compound; space group; theory; perceptual lightness L*; colour parameter a*; CIELAB b*; metric chroma C*ab
intermetallic CaYPtAu; Amm2; r2SCAN meta-GGA; 72; -1; -3; 4
intermetallic YCu4In8; I4/mmm; r2SCAN meta-GGA; 90; 0.00; 0.00; 1
MgAg2Ge (magnesium silver germanide); P4/mmm; r2SCAN meta-GGA; 84; -1; -2; 3
intermetallic SrCaPt2Ga2; P-3m1; r2SCAN meta-GGA; 79; -1; 1; 2
Ti2Co; Cmcm; r2SCAN meta-GGA; 78; 0.00; -1; 1
HfTaCo; Fmmm; r2SCAN meta-GGA; 80; 3; 5; 6
intermetallic SrLaAg10; Pmmm; r2SCAN meta-GGA; 88; -2; 8; 8
IrSe2 (iridium selenide); Pnma; r2SCAN meta-GGA; 73; 0.00; -1; 1
intermetallic LaCu2In5; Immm; r2SCAN meta-GGA; 86; 0.00; 2; 2
InHf4N2S; P-6m2; r2SCAN meta-GGA; 78; 0.00; 2; 2
Pd12GeBi3; P4/mmm; r2SCAN meta-GGA; 85; 0.00; 1; 2
intermetallic Mg4In3; Immm; r2SCAN meta-GGA; 94; -1; 1; 1
Y2Cu6Ga; P-3m1; r2SCAN meta-GGA; 85; 0.00; 11; 11
intermetallic HfMn4Ga; F-43m; r2SCAN meta-GGA; 82; 0.00; 7; 7
intermetallic CaCu4Au; F-43m; r2SCAN meta-GGA; 80; 4; 2; 5
VNi6Ge; P4/mmm; r2SCAN meta-GGA; 86; -1; 4; 4
La2Pd4AuP3; P-4m2; r2SCAN meta-GGA; 71; -1; -3; 3
Ca2InN (calcium indium nitride); Cmcm; r2SCAN meta-GGA; 71; 3; 2; 4
La3ZnN (lanthanum zinc nitride); P4/mbm; r2SCAN+rVV10; 79; 1; 2; 3
intermetallic ZrRh2; Pnma; r2SCAN meta-GGA; 78; 2; 1; 3
SrIrIn3Ga; Pmma; r2SCAN meta-GGA; 80; -3; -2; 3
intermetallic Mg4RhAg3; P4/mmm; r2SCAN meta-GGA; 86; 4; 0.00; 4
Hf4PdC3; R-3m; r2SCAN meta-GGA; 74; 1; 4; 5
intermetallic WFeCo2; Fm-3m; r2SCAN meta-GGA; 78; 1; 0.00; 1
BaSrCuAl; R3m; r2SCAN+rVV10; 85; -2; 8; 8
La2NiSb4 (lanthanum nickel antimonide); P-4m2; r2SCAN+rVV10; 69; 8; 4; 9
BaSrSn2Sb (barium strontium tin antimonide); Imm2; r2SCAN+rVV10; 69; 0.00; 2; 2
intermetallic Nb4Mo3Ir; Pmmm; r2SCAN meta-GGA; 84; 1; 7; 7
W2Rh9Cu; P4/mmm; r2SCAN meta-GGA; 87; -2; 1; 2
Cu2AgGa8; C2/m; r2SCAN meta-GGA; 91; 0.00; 0.00; 0.00
intermetallic EuNi2; Fd-3m; r2SCAN meta-GGA; 79; 1; 1; 2
intermetallic NiAu6Zn5; Immm; r2SCAN meta-GGA; 88; 1; 9; 9